Computed values

B7NP6 in R3m / MACE-MPA-0 (machine-learned potential) / single-crystal elastic constant C44: 82.12 GPa / Hill-averaged Poisson ratio: 0.285 / hardness (Vickers, empirical estimate): 12.56 GPa / speed of sound (longitudinal, polycrystalline): 9.565 km s⁻¹ / transverse sound velocity vt of the polycrystalline aggregate: 5.247 km s⁻¹ / Debye temperature from elastic constants: 787.4 K